orthorhombic Sn3GaCa4 in Pmm2 by r²SCAN+rVV10 -> net moment 0.0 μB/atom
tetragonal SnIn2MgN4 in I-42m, (112) facet by r2SCAN (remark: may be polar) -> surface energy 2.1 J/m2
monoclinic AgAsO2 in C2 by HSE06 -> complexity factor of the holes in HSE06 2.0, hole mass in HSE06, in the lightest direction 1.13 mₑ, hole mass in HSE06, in the heaviest direction 6.59 mₑ, least vertical distance from the holes' band to the next, near its edge, in HSE06 0.64 eV, assured complexity factor of the holes in HSE06 2.0, assured density-of-states mass of the holes in HSE06 2.72 mₑ
tetragonal Ag2CaO4 in I41/a by r²SCAN+U -> calculated least direct gap 1.43 eV
rhombohedral HgMgTe2 in R3m by DD-r²SCANH with spin-orbit coupling -> calculated band gap 0.9 eV
SiS in Pnma by r²SCAN+D4 -> energy above competing phases 438 meV/atom
Na2Sn3O7 in Pnma by r²SCAN, harmonic -> lowest optical phonon at Γ (negative if imaginary) by r2SCAN 11 cm⁻¹, highest phonon at Γ without the LO shift by r2SCAN 767 cm⁻¹, lowest phonon among the waves that double the cell (negative if imaginary) by r2SCAN 12 cm⁻¹, most imaginary phonon (negative, or 0 if there is none) by r2SCAN 0 cm⁻¹, top of the phonon spectrum by r2SCAN 768 cm⁻¹, mean phonon frequency by r2SCAN 335 cm⁻¹
tetragonal HgAg2SiTe4 in I-42m by HSE06 -> calculated least direct gap 0.68 eV, calculated band gap with spin-orbit coupling 0.44 eV